Simulation summary

According to one-shot HSE06 on r2SCAN+rVV10 orbitals and geometries, a freestanding SnO2 thin film with (100) surfaces and 3 cation layers derived from the orthorhombic α-PbO2-type structure (Pbcn) (orientation given in the axes of a 4.7 × 5.7 × 5.2 Å cell, both faces clean) (remark: not checked against measurements; the k-mesh can miss a band edge) has an E_vac − E_CBM(bulk) averaged over both faces of 6.63 eV.